Formula	Case	Theory	Remark	Reaction threshold energy from thermochemistry at 0 K [eV]
gas-phase dissociative ionization e⁻ + InH(OMe) → In(OMe) + H⁺ + 2 e⁻	-	r2SCAN-D4//ωB97X-D3(BJ)	not checked against measurements	14.61
electron-impact cracking of Si(O)HBr gas to SiOBr⁺ + H + 2e⁻	-	CCSD(T)//ωB97X-D3(BJ)	not checked against measurements	12.50
gas-phase reaction e + Al(NCO) → Al⁺ + NCO + 2e	-	B2GP-PLYP-D3(BJ)//ωB97X-D3(BJ)	not checked against measurements	11.26
gas-phase DEA reaction RuO(OH) + e⁻ → Ru(OH) + O⁻	-	r2SCAN-D4//ωB97X-D3(BJ)	not checked against measurements; a ground state's spin is unsure	3.95
gas-phase dissociative ionization e⁻ + TaMeCl2 → TaCl2⁺ + CH3 + 2 e⁻	-	CCSD(T)//ωB97X-D3(BJ)	not checked against measurements; a ground state's spin is unsure	10.78
dissociative electron capture by gaseous CH2(SiCl3)2 to form the SiCl3CH2⁻ anion and neutral SiCl3	parent molecule: bis(trichlorosilyl)methane	ωB97M-V//ωB97X-D3(BJ)	not checked against measurements	1.84
MnOBr + Br⁺ + 2e⁻ channel in the electron ionization of gas-phase MnOBr2	-	PBE0-D3(BJ)//ωB97X-D3(BJ)	not checked against measurements	14.02
the gas-phase dissociative ionization e⁻ + InMe2 → InMe⁺ + CH3 + 2 e⁻	-	B2GP-PLYP-D3(BJ)//ωB97X-D3(BJ)	not checked against measurements	8.32
gas-phase dissociative electron attachment e⁻ + Si(OH)3(OMe) → Si(OH)3 + OCH3⁻	-	PBE0-D3(BJ)//ωB97X-D3(BJ)	not checked against measurements	3.62
the gas-phase ion-pair formation e⁻ + IrH(CO)2 → IrH(CO)⁻ + CO⁺ + e⁻	-	CCSD(T)//ωB97X-D3(BJ)	not checked against measurements; includes a large, rough spin-orbit shift	13.94
the gas-phase dissociative ionization e⁻ + Bi(OH) → Bi + OH⁺ + 2 e⁻	-	r2SCAN-D4//ωB97X-D3(BJ)	not checked against measurements	15.72
gas-phase dissociative ionization e⁻ + GaH2(NHMe) → GaH2⁺ + NHMe + 2 e⁻	-	PBE0-D3(BJ)//ωB97X-D3(BJ)	not checked against measurements	10.59
gas-phase dissociative ionization e⁻ + Zn(Me-amd) → Zn⁺ + Me-amd + 2 e⁻	Me-amd: N,N'-dimethylacetamidinato	r2SCAN-D4//ωB97X-D3(BJ)	not checked against measurements	10.67
the gas-phase dissociative ionization e⁻ + GaMe3(NCMe) → GaMe2(NCMe) + CH3⁺ + 2 e⁻	NCMe: acetonitrile	ωB97M-V//ωB97X-D3(BJ)	not checked against measurements	13.06
electron-impact cracking of TiCl2(NH2)2 gas to TiCl(NH2)2⁺ + Cl + 2e⁻	-	PBE0-D3(BJ)//ωB97X-D3(BJ)	not checked against measurements	11.42
gas-phase dissociative electron attachment e⁻ + TaO(OMe) → TaO + OCH3⁻	-	PBE0-D3(BJ)//ωB97X-D3(BJ)	not checked against measurements	3.20
gas-phase dissociative ionization e⁻ + SbCl2(NHMe) → SbCl2⁺ + NHMe + 2 e⁻	-	r2SCAN-D4//ωB97X-D3(BJ)	not checked against measurements	10.77
gas-phase DEA reaction AsO2H + e⁻ → AsO2 + H⁻	-	r2SCAN-D4//ωB97X-D3(BJ)	not checked against measurements	1.61
dissociative electron attachment to gas-phase GaHBr yielding GaH⁻ + Br	-	ωB97M-V//ωB97X-D3(BJ)	not checked against measurements	2.18
gas-phase dipolar dissociation e⁻ + W(C6H6)2 → W(C6H6)⁻ + C6H6⁺ + e⁻	-	r2SCAN-D4//ωB97X-D3(BJ)	not checked against measurements; a ground state's spin is unsure	12.19
electron-impact cracking of BOI gas to BO⁺ + I + 2e⁻	-	r2SCAN-D4//ωB97X-D3(BJ)	not checked against measurements	16.82
gas-phase DEA reaction CH3CF2 + e⁻ → CH3CF + F⁻	parent molecule: 1,1-difluoroethyl radical	r2SCAN-D4//ωB97X-D3(BJ)	not checked against measurements	1.70
gas-phase ion-pair formation e⁻ + BH3(NMe3) → BH2(NMe3)⁺ + H⁻ + e⁻	-	ωB97M-V//ωB97X-D3(BJ)	not checked against measurements	8.68
the gas-phase ion-pair formation e⁻ + SiH2(iPr) → SiH2⁻ + iPr⁺ + e⁻	-	CCSD(T)//ωB97X-D3(BJ)	not checked against measurements	8.78